First-principles data

Compound  System  Method  Remark  Lower estimate of log10 of the relative uptake rate, Ru(0001) vs. SiO2, at T = 150 °C  Lower estimate of log10 of the relative uptake rate, Ru(0001) vs. SiO2, at T = 250 °C  Lower estimate of log10 of the relative uptake rate, Ru(0001) vs. SiO2, at T = 350 °C  Upper bound for the uptake rate on Ru(0001) relative to that on SiO2, as log10, at 150 °C  Upper bound for the uptake rate on Ru(0001) relative to that on SiO2, as log10, at 250 °C  Upper bound for the uptake rate on Ru(0001) relative to that on SiO2, as log10, at 350 °C
bare Ru(0001) as against amorphous SiO2 with 4.1 × 10¹⁴ OH/cm²  initial uptake of (1,3-cyclohexadiene)(p-cymene)ruthenium after the inhibitor acetylacetone (enol) (100 Pa; a full layer wherever it stays), precursor supplied at 10 Pa  transition-state theory on r2SCAN+rVV10 (no better than guessing on published processes)  this method missed its lab check on sticking probabilities; first steps on ideal surfaces, not a film's selectivity; one patch of a glass that a learned potential made; the limits are for a further step that takes 1 s or no time; the slab has a lower form; this approach missed its lab check on selectivity; uptake on Ru(0001) is rough; uptake on SiO2 may be too low  -15.0  -12.1  -10.1  -9.2  -4.9  -1.9